Computed values

| Formula | Space group | experiment | Method | Result |
|---|---|---|---|---|
| BaCa2NSb | P4/mmm | - | DFT-PBE | volumetric mass density 4.336 g cm⁻³; ⟨dNN⟩ 2.745 Å; mean Ca–neighbor distance (2 nearest neighbors) 2.493 Å; mean Ba–neighbor distance (2 nearest neighbors) 2.721 Å |
| Pd2LaAsP | #107 | - | DFT-r2SCAN | volumetric mass density 8.153 g cm⁻³; ⟨dNN⟩ 2.579 Å; mean As–neighbor distance (5 nearest neighbors) 2.591 Å; mean P–neighbor distance (5 nearest neighbors) 2.428 Å |
| NbTaMo2O8 | #35 | - | DFT (LDA) | volumetric mass density 7.406 g cm⁻³; ⟨dNN⟩ 1.975 Å; unit-cell edge length a 6.875 Å; lattice parameter b 6.889 Å; unit-cell edge length c 5.622 Å; mean Ta–neighbor distance (6 nearest neighbors) 2.026 Å |
| BiAu3Ag2 | #155 | - | DFT-PBE | volumetric mass density 13.94 g cm⁻³; ⟨dNN⟩ 2.910 Å; unit-cell edge length a 5.507 Å; unit-cell edge length c 13.82 Å; mean Au–neighbor distance (12 nearest neighbors) 3.069 Å; mean Ag–neighbor distance (12 nearest neighbors) 3.057 Å |
| Rb2KB2Ta3O12 | #38 | - | DFT-PBEsol | volumetric mass density 6.026 g cm⁻³; ⟨dNN⟩ 1.850 Å; unit-cell edge length a 3.925 Å; lattice parameter b 15.36 Å; unit-cell edge length c 8.835 Å; mean K–neighbor distance (17 nearest neighbors) 3.089 Å |
| Ta2HfNbCo6Ga2 | P3m1 | - | DFT-PBE | volumetric mass density 11.49 g cm⁻³; ⟨dNN⟩ 2.518 Å; unit-cell edge length a 4.939 Å; unit-cell edge length c 7.708 Å; mean Nb–neighbor distance (16 nearest neighbors) 2.874 Å; mean Hf–neighbor distance (16 nearest neighbors) 2.894 Å |
| thallium(I) metavanadate | #148 | TlVO3 (Pbcm): density = 6.09 g/cm³ (290 K) | DFT-PBEsol | volumetric mass density 4.180 g cm⁻³; ⟨dNN⟩ 1.783 Å; unit-cell edge length a 5.896 Å; unit-cell edge length c 24.02 Å; mean Tl–neighbor distance (3 nearest neighbors) 2.163 Å |
| Hg3Mg3Se5S | #8 | - | DFT-PBE | volumetric mass density 5.422 g cm⁻³; ⟨dNN⟩ 2.580 Å; unit-cell edge length a 7.480 Å; lattice parameter b 12.96 Å; unit-cell edge length c 7.392 Å; conventional unit cell angle β 109.7 ° |